Computed values

Formula	Symmetry	System	Functional	Lowest optical phonon at the zone centre (negative if imaginary) [cm⁻¹]
AlTi	P-6m2	biaxially strained by -1.6% in the (11-20) plane	PBE	169.8
Si2GeSn	P3m1	ε_biax = +3% in the (0001) plane, all other strains zero	GFN1-xTB (tight binding)	47.14
graphite (C)	P63/mmc	+1% biaxial strain in the (0001) plane	r2SCAN+rVV10	46.73
VTa3O10	Pm	biaxially strained by -1.5% in the (100) plane	PET-MAD-S 1.6 (machine-learned potential)	-81.86